crystal; functional; remark; electron barrier [eV]; hole barrier [eV]
P63/mmc Ti3Al(10-10) on F-43m CuI(100), fit 2; r2SCAN+rVV10 with HSE06 band edges; this method failed a lab check: a barrier's change between two metals on one substrate; 0.994; 1.56
Au (111) on top of CuPN2 (110); r2SCAN+rVV10 with HSE06 band edges; this method failed a lab check: a barrier's change between two metals on one substrate; 2.10; 1.19